r²SCAN run on Mn2Fe2BSb2 (I4/m) finished: largest local moment = 3.05 Bohr magnetons, spontaneous magnetization = 1.21 T, absolute spin polarisation at the Fermi level = 22 %, energetic preference for ferromagnetism over the lowest-lying alternative ordering = 27.6 meV per magnetic atom
r²SCAN run on Be2GaVN4(001) surface (I-42m) finished: γ_surf = 2.22 J/m2
r²SCAN+rVV10 run on InAs5O9 (P-3) finished: atomic volume = 17.6 Å³ per atom
r²SCAN run on ScAsO3 (Pnma) finished: shear modulus = 72 GPa, elastic modulus (E) = 183 GPa